First-principles data

Q: What does ωB97M-V/SMD//B3LYP-D4 with 12 explicit outer waters give for the acid–base equilibrium [Ga(C2H4NO2)(H2O)4]²⁺ ⇌ H⁺ + [Ga(C2H4NO2)(OH)(H2O)3]⁺ in aqueous medium (ligand, in any protonation state: glycinate) (remark: this method missed its lab check; the method's mean absolute error on like measurements is 1.6 log units)?
A: The pKa at 25 °C is 1.3 and the standard Gibbs energy of reaction at 25 °C is 7.7 kJ/mol.

Task: estimate the r²SCAN-D4/SMD//B3LYP-D4 with 12 explicit outer waters result for the acid–base equilibrium [Mn(NH2OH)(H2O)5]²⁺ ⇌ H⁺ + [Mn(NH2OH)(OH)(H2O)4]⁺ in aqueous medium (ligand, in any protonation state: hydroxylamine) (remark: the same calculation in ωB97M-V/SMD missed its lab check; the method's mean absolute error on like measurements is 2.6 log units).
Answer: pKa at 25 °C 6.1

Task: estimate the ωB97M-V/SMD//B3LYP-D4 with 12 explicit outer waters result for H⁺ dissociation from C4H8NO4⁺ (the conjugate acid of C4H7NO4) in aqueous medium (ligand, in any protonation state: L-aspartate) (remark: the method's mean absolute error on like measurements is 1.1 log units).
Answer: pKa at 25 °C 3.2 and standard Gibbs energy of reaction at 25 °C 18.1 kJ/mol

Q: What does ωB97M-V/SMD//B3LYP-D4 with no outer waters and a literature proton hydration energy give for the aqueous equilibrium C6H20N4²⁺ ⇌ C6H19N4⁺ + H⁺ (ligand, in any protonation state: triethylenetetramine) (remark: this method missed its lab check; the method's mean absolute error on like measurements is 3.0 log units)?
A: The pKa at 25 °C is 6.5 and the standard Gibbs energy of reaction at 25 °C is 37.0 kJ/mol.